DFT results

the reaction CHCCCHCC* → CCCHCC* + CH* on Ru(10-11) by harmonic transition-state theory on rev-vdW-DF2 (remark: this method missed its lab check on barriers; no saddle, as the path falls straight to the products) -> log10 of the forward rate constant in s⁻¹ (200 °C) 2.6, log10 of the forward rate constant in s⁻¹ (300 °C) 4.4, log10 of the forward rate constant in s⁻¹ (400 °C) 5.7, log10 of the backward rate constant in s⁻¹ (300 °C, per site at unit coverages) -0.9
the reaction SiHCl2* → SiHCl* + Cl* on Mo(110) by harmonic transition-state theory on r2SCAN+rVV10//rev-vdW-DF2 (remark: the same calculation in rev-vdW-DF2 missed its lab check on barriers; the saddle is mainly another motion than the bond's breaking) -> log10 of the forward rate constant in s⁻¹ (200 °C) 12.2, log10 of the forward rate constant in s⁻¹ (300 °C) 12.3, log10 of the forward rate constant in s⁻¹ (400 °C) 12.3, log10 of the backward rate constant in s⁻¹ (300 °C, per site at unit coverages) 1.4